Q: What does r²SCAN give for a Ga atom (neighbours O at 1.81, 1.83, 1.86 and 1.98 Å; nearest metal Zn at 2.98 Å; 2.7 Å from the defect) at interstitial H (charge +1; as a hydroxyl; nearest metals Zn at 2.4 Å, Zn at 2.4 Å, Zn at 2.5 Å, Ga at 2.6 Å and Ga at 2.7 Å) in amorphous Ga-Zn-O with Ga:Zn = 1:1 (remark: not checked against measurements; a learned potential made the glass; includes a lasting rearrangement of the glass; without the cell's charged background, about 0.2 eV higher per unit of positive charge; with the core hole its sign may differ)?
A: The initial-state contribution to the Ga 1s binding energy shift from the average over Ga atoms in the defect-free film is 0.17 eV and the initial-state contribution to the Ga 1s binding energy shift, referenced to the same atom with no defect present is 0.36 eV.

Task: estimate the ωB97M-V/SMD//B3LYP-D4 result for Si–O bond cleavage in SiF3-OSiH3 (a cluster model of SiO2) by F⁻ in aqueous solution (3 further explicit waters, etchant at 1 mol/L, associative path) (remark: this method missed its lab check; the change with temperature is unreliable; rough, as its top isn't a saddle).
Answer: Δ‡G at 80 °C (greatest increase from the reactants or any preceding local minimum) 56.4 kJ/mol and log10 of the per-bond transition state theory rate in s⁻¹ at 80 °C in 1 M etchant 4.5

Task: estimate the r2SCAN+rVV10 result for Ru adatom on free-standing 1L 1H-MoTe2 with one V_Mo point defect (remark: this method missed its lab check).
Answer: binding energy at the most stable site, relative to the free atom (positive = bound) 9.40 eV, energy at the most stable site relative to bulk Ru -2.73 eV and energy of the lowest-energy site referenced to the adatom on the pristine sheet -6.70 eV

Task: estimate the HSE06-D3(BJ)//r2SCAN+rVV10 result for the reaction O-Hf(NEt2)3* + H → O-Hf(NEt2)2(NEtCHMe)* + H2 (hydrogen abstraction by a radical; following O-H* + Hf(NEt2)4 → O-Hf(NEt2)3* + HNEt2; the grafted Hf is bonded to one O and one OH of the surface) on α-cristobalite SiO2(101) terminated by 4.9 non-geminal single silanol groups per nm² (1.63 nm² cell) (remark: not checked against measurements).
Answer: energy of reaction between isolated reactants and isolated products -0.61 eV, E_rxn with the gaseous product still adsorbed, relative to the separated reactants -0.67 eV and ΔE_des of the gaseous product 0.06 eV

Q: What does r²SCAN give for Pt on Si's site in TiSi (space group Pnma) (remark: not checked against measurements)?
A: The E_f − E_f,min for Pt sites, Ti-rich limit bounded by zero native defect formation energy is 0.00 eV, the E_f − E_f,min for Pt sites, Si-rich limit bounded by zero native defect formation energy is 2.65 eV and the ΔEf relative to the most stable Pt site (midpoint chemical potentials) is 0.00 eV.

Task: estimate the r2SCAN+rVV10 on rescaled rev-vdW-DF2 geometries result for Ru in place of one Si atom in the top plane of the Mo/Si-terminated tetragonal MoSi2(110) surface (remark: the same calculation in rev-vdW-DF2 missed its lab check on pure metals).
Answer: formation energy of substitutional Ru on the Si site (referenced to the elemental solids) 0.27 eV and ΔE_seg (this site minus the equivalent site at 4.5 Å depth) -3.19 eV

Q: What does HSE give for a Si–F defect pair (SiHf–FO) in HfO2 (hafnia) (space group No. 29) (in its lowest form at each charge) (remark: not checked against measurements)?
A: The charge-state -1 relaxation volume, Fermi level pinned to the valence band edge is 9.4 Å3, the Ω_rel for q = -1 with EF at the conduction-band minimum is 8.0 Å3, the slope of defect formation energy vs. (001) biaxial tensile strain, charge state -1, Fermi level at VBM is -158 meV/% and the first derivative of the defect formation energy with respect to tensile strain, [100] uniaxial stress, q = -1, Fermi level pinned at the top of the valence band is -33 meV/%.

Q: What does ωB97M-V/SMD//B3LYP-D4 give for the second transition state in the aqueous cleavage of the Si-Cl bond of Si(OSiH3)2(OH)-Cl (a cluster model of SiO2 with leftover Cl) by water (helped by HF) (3 further explicit waters, etchant at 1 mol/L, associative path; at this point: Si-Cl breaks and H transfer)?
A: The Wiberg bond index of the Si–Cl bond to the leaving group is 0.32, the net atomic charge of the silicon centre from intrinsic atomic orbitals is 1.85 e and the q_IAO(leaving Cl) is -0.66 e.

Task: estimate the RPBE+D4 result for Si substituting for Al at the coincidence interface of Al3Sc(111) with two sheets of graphene (one solute atom per 0.87 nm², matched at 3:16 surface cells, rotated by 30°, graphene strained by 1.8% and 1.8%) (remark: the same calculation in r2SCAN missed its lab check; an idealized interface, with no sites tried inside the graphene).
Answer: free-surface minus interface segregation energy per solute atom (Rice-Wang, negative = embrittling), with the solute on the Al3Sc fracture surface -0.01 eV

Q: What does LAK give for Ti_Hf in a stack of (010)-oriented m-HfO2 between (001)-oriented TiN electrodes (10.6 Å from the electrode's outer plane at interface 1, in the monoclinic HfO2, at a site bonded to 7 O, 9.4×10¹³ per cm²) (remark: one site in one model; not checked against measurements)?
A: The formation energy at the electrode's Fermi level (against hcp Ti and hcp Hf) is 1.11 eV.

Q: What does LDA on r2SCAN+rVV10 geometries give for the 180-degree domain wall lying in the (100) plane of tetragonal PbTiO3 (at +2% biaxial strain across the polar axis) (remark: not checked against measurements; the domains themselves are metastable; the cell's two walls may interact; a lower form on the path isn't counted)?
A: The domain-wall energy is 108.8 mJ/m².

Task: estimate the PBE0-D3(BJ) result for the gas-phase reaction La(NHtBu)3 → La(NHtBu)2 + NHtBu (remark: not checked against measurements).
Answer: enthalpy of bond dissociation at 298 K 354.7 kJ/mol and reaction entropy change at 298 K, 1 bar 205 J/(mol K)

Task: estimate the r²SCAN result for the recoil ejection of H from the surface of pristine Ru(0001) after an uptake of 1.3 H atoms nm⁻² (kick along the outward normal to the H atom, which has 3 H-Ru bonds to the surface and is outermost, 0.76 nm² cell at 0 K).
Answer: mean length of its H-Ru bonds to the surface (before the kick) 1.91 Å, Bader partial charge on the recoil hydrogen atom before it is kicked -0.26 e and pre-recoil average Bader net charge of the ruthenium atoms bonded to it 0.02 e

Q: What does r2SCAN with HSE06 band edges give for W on the In site (WIn) in ZnInGaO4 (indium gallium zinc oxide) (space group No. 160)?
A: The ZPL for capture of a valence-band hole (initial charge state +2) is 1.95 eV, the structural relaxation energy after a defect of charge +2 captures a hole is 0.91 eV, the mean phonon energy of the q → q + 1 hole-capture transition with q = +2 is 70 meV, the Huang–Rhys factor S (lower bound, hole capture, q = +2) is 12.9, the classical barrier for nonradiative hole capture in charge state +2 is 0.30 eV and the FWHM at 300 K of the luminescence from hole capture by a centre of charge +2 is 0.64 eV.

Task: estimate the ωB97M-V//ωB97X-D3(BJ) result for e + HC3N → H + NCCC+ + 2e (dissociative ionization, gas phase) (parent molecule: cyanoacetylene).
Answer: thermochemical threshold at 0 K 17.48 eV

Task: estimate the r²SCAN result for Pt2LuSi2 (space group No. 139) (remark: not checked against measurements; the lattice has imaginary phonons at 295 K in one or more functionals).
Answer: Lu s contribution to the projected density of states at the Fermi level 2 %, Lu p contribution to the projected density of states at the Fermi level 1 %, Lu-d fraction of the projected DOS at the Fermi energy 24 %, Pt s contribution to the projected density of states at the Fermi level 3 %, Pt p contribution to the projected density of states at the Fermi level 2 % and Pt-d fraction of the projected DOS at the Fermi energy 39 %

Q: What does ωB97M-V/SMD//B3LYP-D4 give for attack of H2O2 on the oxidized germanium nitride surface model Ge(OH)3-NHGe(OH)3 in water that cleaves Ge–N and leaves O–O intact (3 further explicit waters, etchant at 1 mol/L, an alternative to the lowest path found, associative path) (remark: this method missed its lab check)?
A: The Δ‡G at 25 °C (greatest increase from the reactants or any preceding local minimum) is 59.5 kJ/mol.

Task: estimate the r²SCAN result for Cl on the O site (ClO) in MgO (magnesium oxide) (space group No. 225) (charge +1) (remark: such values missed their lab check, which had only other elements; the frozen core may make Mg's shifts 10 to 20% too large).
Answer: Mg 2p binding-energy shift from the defect-free crystal in the initial-state approximation (average of 6 atoms 2.3 Å from the defect center) 0.75 eV

Q: What does LAK on r2SCAN geometries give for an O atom (bonded to 2 In and 2 Ga; 2.44 Å from the defect) at interstitial H (charge +1; as a hydroxyl; nearest metals Ga at 2.4 Å, In at 2.4 Å, Ga at 2.6 Å, Ga at 2.6 Å and In at 2.8 Å) in amorphous In-Ga-O with In:Ga = 2:1 (remark: such values missed their lab check; a learned potential made the glass; includes a lasting rearrangement of the glass; the sign means little, as η is near 1)?
A: The ¹⁷O quadrupole coupling constant (C_Q) is 1.66 MHz.

Q: What does RPBE//r2SCAN+rVV10 give for the reaction N(surface) + 3 HF(g) → 3 F(surface) + NH3(g) on initially bare β-Si3N4(10-10), after replacing 3.0 N per nm² by 3 F each (1.32 nm² cell) (remark: not checked against measurements; a rebuilt layer, which a real surface needn't reach)?
A: The mean ΔE_rxn from zero up to this coverage is -5.51 eV and the ΔEr averaged over the coverage interval starting at 2.3 nm⁻² and ending at this coverage is -2.24 eV.

Task: estimate the r2SCAN on r2SCAN+rVV10 geometries result for an unsupported (001) nanosheet comprising 6 cationic layers of orthorhombic Pca21-ZrO2 (polar axis c, with 1 × (O replaced by N on the positive face and O replaced by F on the negative face) per 27 Å² cell) (remark: not checked against measurements).
Answer: γ_surf (mean of both faces, relative to the crystal and free HF and NH3 and H2O at 0 K) 2.18 J m-2, energy relative to the bulk monoclinic (P21/c) phase and free HF and NH3 and H2O at 0 K 655.4 meV per cation, E(parent bulk) − E(monoclinic P21/c bulk) 50.0 meV per cation and vacuum-level shift on going from the negatively to the positively polarised face 0.48 eV

Task: estimate the transition-state theory on RPBE//r2SCAN+rVV10 result for the reaction H2S → SH* + H* (dissociative adsorption) on bare α-Al2O3 surface with (0001) orientation (1.37 nm² cell) (remark: r2SCAN+rVV10 missed its lab check on barriers).
Answer: log k (base 10, s⁻¹) referenced to the adsorbed state, T = 100 °C 11.5, log k (base 10, s⁻¹) referenced to the adsorbed state, T = 200 °C 11.6, log k (base 10, s⁻¹) referenced to the adsorbed state, T = 300 °C 11.7 and log k (base 10, s⁻¹) referenced to the adsorbed state, T = 400 °C 11.7

Q: What does r2SCAN+rVV10 give for the reaction Ge-S + HF → Ge-F + H-S of one molecule with one Ge-S bond in amorphous GeS2 (at one 2.26 Å bond picked as typical, with the attacked Ge bonded to 4 S, and the leaving S to 2 Ge at an angle of 82° to the bond, in the product) (remark: a learned potential made the glass)?
A: The Bader charge on Ge at the site of attack is 1.68 e, the Bader effective charge of the departing S atom is -0.27 e, the Bader charge of the molecule-derived F is -0.73 e and the QTAIM charge of the transferred H atom is -0.01 e.

Q: What does RPBE//rev-vdW-DF2 give for CHNH2 adsorbed on the Si/Ti-terminated Ti5Si3(0001) surface (remark: the same calculation in rev-vdW-DF2 missed its lab check; the program warned about an electronic state)?
A: The ΔE_form with CH4, NH3 and H2 gases as the energy reference is 0.75 eV.

Q: What does ωB97M(2)//PBE0-D3(BJ) give for the gas-phase reaction P(NMe2)3 → PH(NMe2)2 + MeN=CH2 (remark: not checked against measurements)?
A: The ΔH^‡(298 K), single step is 271.7 kJ/mol.

Q: What does r2SCAN+rVV10 give for the on-top (AbA AbA) configuration of parallel double-layer MoS2 (sites lettered from the bottom, anions in capitals) (remark: not checked against measurements)?
A: The total energy referenced to the AbA BcB-stacked structure is 68.29 meV per unit cell and the interlayer distance between facing atomic planes is 3.715 Å.

Q: What does r2SCAN+rVV10 give for polar orthorhombic (Pca21) ZrO2 with Al on 3.12% of the cation sites and Ta on 3.12% of the cation sites (stress-free, one quasi-random Zr30AlTaO64 cell, uniform polarization reversal through the tetragonal structure) (remark: not checked against measurements)?
A: The energy barrier for polarization reversal is 30.7 meV per formula unit, the energy difference between the reversed and initial states at fixed dopant positions is 0.0 meV per formula unit and the c-axis spontaneous polarization, half the polarization change on switching is 50.9 μC/cm2.

Q: What does a collision-limit estimate on ωB97M(2)//PBE0-D3(BJ) give for the gas-phase reaction [Sr(NEt2)2]2 → 2 Sr(NEt2)2 (remark: not checked against measurements)?
A: The upper bound on log10(k∞/s⁻¹) at 200 °C is -4.2, the upper bound on log10(k∞/s⁻¹) at 300 °C is 0.3 and the upper bound on log10(k∞/s⁻¹) at 400 °C is 3.5.

Task: estimate the LAK + Boltzmann transport with a constant mean free path result for TaNi2 (space group I4/mmm) (r2SCAN structure) (remark: the same calculation in r2SCAN missed its lab check; the lattice has imaginary phonons at 295 K in one or more functionals).
Answer: low-field ordinary Hall constant at 295 K for a field applied along the a direction (positive if hole-like) 0.863 ×10⁻¹⁰ m³/C, low-field ordinary RH (295 K, H ∥ c) 1.30 ×10⁻¹⁰ m³/C and ordinary Hall coefficient R0 in the weak-field limit at 295 K, averaged over directions (negative for electron-like carriers) 1.01 ×10⁻¹⁰ m³/C

Task: estimate the r2SCAN ΔSCF on r2SCAN+rVV10 geometries result for a C atom (in C9H17HfN2; bonded to 3 H and N; one of 4 alike) of reacted HfCp(NMe2)3 (split into C9H17HfN2 (on Mo and O) and C2H6N (on Mo)) on Mo(110), with half a layer of O in threefold hollows (2×1) (coverage 0.89 per nm²) (remark: its lab check passed, but had no case like this; other products may be lower).
Answer: C 1s XPS peak position on a Fermi-referenced binding-energy scale calibrated with one measured line 285.09 eV

Q: What does B2GP-PLYP-D3(BJ)//ωB97X-D3(BJ) give for gaseous SiF3(OSiMe3) (name: trifluoro(trimethylsiloxy)silane) (remark: not checked against measurements; the ion is at best metastable)?
A: The vertical electron detachment energy of the anion is 2.11 eV.

Task: estimate the GGA-PBEsol result for wurtzite Al0.75Sc0.25N with substitutional Ca on 6.25% of cations, charge-compensated by N vacancies on 2.08% of the N sublattice (stress-free, one quasi-random Al33Sc12Ca3N47 cell, uniform polarization reversal through the layered hexagonal structure) (remark: not checked against measurements).
Answer: energy barrier for polarization reversal 59.8 meV per formula unit, energy difference between the reversed and initial states at fixed dopant positions 15.4 meV per formula unit and c-axis spontaneous polarization, half the polarization change on switching 99.8 μC/cm2